SiH2Cl2 adsorbed on bare wurtzite-phase ZnO(10-10) (coverage 0.75 per nm², intact) was studied in r2SCAN+rVV10 (remark: not checked against measurements; partly dissociated, with a bond stretched by over 18%; a bond of the surface opens), where its E_slab+ads − E_slab − E_ads,free equals -2.71 eV.

Within HSE06-D3//r2SCAN+rVV10, HCl on the Si(100)-(2×1):H surface, one H on every dimer atom (coverage 0.85 per nm², intact) (remark: not checked against measurements) is found to have an E_slab+ads − E_slab − E_ads,free of -0.22 eV.